Calculated properties

polar orthorhombic (Pca21) HfO2 with Al on 12.5% of the cation sites and Mo on 6.25% of the cation sites, stress-free, one quasi-random Hf26Al4Mo2O64 cell by r²SCAN+rVV10 → calculated density 9.452 g/cm3, effective polar phonon frequency ω_eff 291 1/cm
Ni3Al [Pm-3m], randomly placed Ni vacancies, 5.8 per 100 lattice sites, or 8% of the Ni sites, begun with parallel moments by DFT (PBEsol) → theoretical density 7.35 g/cm3, (V − V_perfect)/V_perfect at equal number of lattice sites (uncertainty ≥ 0.5 pp) -1.4 %
solid Ti2(C8H13O3)2(OiPr)6 (C8H13O3 has SMILES CC([O-])=CC(=O)OC(C)(C)C), molecular solid, P-1, 2 f.u. per primitive cell, assumed isostructural with the zirconium analogue by rev-vdW-DF2 → calculated density 1.218 g/cm3
tetragonal P42/nmc HfO2 with La and V substituting 3.12% and 3.12% of the cations, respectively, σ = 0, single SQS configuration, Hf30LaVO64 by r²SCAN+rVV10 (remark: the tetragonal cell is distorted, and is tetragonal only on average) → calculated density 10.157 g/cm3, effective polar phonon frequency ω_eff 228 1/cm
tetragonal (P42/nmc) Hf0.5Zr0.5O2 with Ho on 12.5% of the cation sites and compensating vacancies on 3.12% of the O sites, stress-free, one quasi-random Hf14Zr14Ho4O62 cell by r²SCAN+rVV10 → calculated density 8.380 g/cm3, effective polar phonon frequency ω_eff 240 1/cm
cubic Cr3Si [Pm-3n], random substitution of chromium by silicon, 6.2 per 100 lattice sites, i.e. 8% of the Cr sublattice, ferromagnetic initialization by DFT (PBEsol) → theoretical density 6.61 g/cm3, (V − V_perfect)/V_perfect at equal number of lattice sites (uncertainty ≥ 0.5 pp) 0.9 %
tetragonal Hf0.25Zr0.75O2:Ti (P42/nmc, Ti at 3.12% of cations), σ = 0, single SQS configuration, Zr24Hf7TiO64 by r²SCAN+rVV10 → calculated density 7.015 g/cm3, effective polar phonon frequency ω_eff 199 1/cm
tetragonal Al2Cu [I4/mcm], random substitution of aluminum by tin, 11.9 defects per 100 lattice sites, i.e. 18% of the Al sublattice by DFT (PBEsol) → theoretical density 5.39 g/cm3, (V − V_perfect)/V_perfect at equal number of lattice sites (uncertainty ≥ 0.5 pp) 6.6 %
Eu-doped tetragonal (P42/nmc) Hf0.5Zr0.5O2 with Eu on 12.5% of cation sites and compensating vacancies on 3.12% of O sites, σ = 0, single SQS configuration, Hf14Zr14Eu4O62 by r²SCAN+rVV10 (remark: the tetragonal cell is distorted, and is tetragonal only on average; nearer to cubic than to tetragonal) → calculated density 8.226 g/cm3, effective polar phonon frequency ω_eff 252 1/cm
orthorhombic NiSi [Pnma], random substitution of silicon by chlorine, 12.0 defects per 100 lattice sites, i.e. 24% of the Si sublattice by DFT (PBEsol) (remark: a cell changed shape, which a film might not allow) → theoretical density 5.78 g/cm3, (V − V_perfect)/V_perfect at equal number of lattice sites (uncertainty ≥ 0.5 pp) 7.6 %
cubic Ta [Im-3m], random substitution of tantalum by niobium, 25.0 defects per 100 lattice sites by DFT (PBEsol) → theoretical density 15.0 g/cm3, (V − V_perfect)/V_perfect at equal number of lattice sites (uncertainty ≥ 0.5 pp) 0.3 %
solid Fe(C12H12) (C12H12 has SMILES c1c[cH-]c(CCc2ccc[cH-]2)c1), Pbca molecular crystal, 8 f.u. per primitive cell by rev-vdW-DF2 → calculated density 1.616 g/cm3, smallest of the lattice parameters a, b and c 7.362 angstrom, length of the second-longest crystallographic axis 12.277 angstrom, largest lattice constant 19.286 angstrom
hexagonal Si2V [P6222], randomly distributed O interstitials, 12.2 for every 100 sites of the host lattice, starting from ferromagnetic order by DFT (PBEsol) (remark: the interstitials may not be on their most stable site) → theoretical density 4.56 g/cm3, (V − V_perfect)/V_perfect at equal number of lattice sites (uncertainty ≥ 0.5 pp) 9.7 %
solid Al(C13H30N3S)(Me)2 (C13H30N3S has SMILES CC(C)(C)N=S(C)(=NC(C)(C)C)[N-]C(C)(C)C), molecular crystal, SG P21/c, 8 f.u./primitive cell, disordered structure treated as ordered by rev-vdW-DF2 → calculated density 1.065 g/cm3, lattice parameter (unique axis) 16.310 angstrom
vacancy-compensated Tb-doped HfO2 (monoclinic, P21/c) with 6.25% Tb on cation sites and 1.56% vacancies on O sites, σ = 0, single SQS configuration, Hf30Tb2O63 by r²SCAN+rVV10 → calculated density 9.959 g/cm3, effective polar phonon frequency ω_eff 341 1/cm
Ru [P63/mmc], randomly placed Ni atoms on Ru sites, 12.0 per 100 lattice sites by DFT (PBEsol) → theoretical density 12.3 g/cm3, (V − V_perfect)/V_perfect at equal number of lattice sites (uncertainty ≥ 0.5 pp) -2.3 %
WC [P-6m2], randomly placed Mo atoms on W sites, 2.9 per 100 lattice sites, or 6% of the W sites by DFT (PBEsol) → theoretical density 15.4 g/cm3, (V − V_perfect)/V_perfect at equal number of lattice sites (uncertainty ≥ 0.5 pp) -0.1 %